Computed values

crystal & symmetry & method & remark & result \\
\hline
Sr2AlGeP & P21/m & PET-OMAD-S (machine-learned potential) & without LO-TO splitting & highest zone-center phonon frequency 462 cm⁻¹ \\
PtBi$_{2}$Se & R$\bar{3}$m & r2SCAN meta-GGA & - & volume 25.4 Å³ per atom \\